Simulation summary

Ge solute at the (20-21)[1-210] symmetrical tilt grain boundary in hcp Ru, A = 0.72 nm² per solute by r²SCAN (remark: not checked against measurements; the host has moments that may be an artifact) => free surface segregation energy E_seg (bulk Ru substitutional reference, most stable site on either fracture surface, exothermic negative) -2.07 eV
gas-phase proton-transfer reaction Al(CH3)2(NH2) + NH3 → Al(CH3)(NH2)2 + CH4 by transition-state theory with Eckart tunneling on CCSD(T)//ωB97X-D3(BJ) (remark: the same calculation in ωB97M-V missed its lab check on rates) => log10 k at 100 °C (high-pressure limit, k in cm³ molecule⁻¹ s⁻¹) -18.7, log10 k at 200 °C (high-pressure limit, k in cm³ molecule⁻¹ s⁻¹) -17.5, log10 k at 300 °C (high-pressure limit, k in cm³ molecule⁻¹ s⁻¹) -16.7, log10 k at 400 °C (high-pressure limit, k in cm³ molecule⁻¹ s⁻¹) -16.0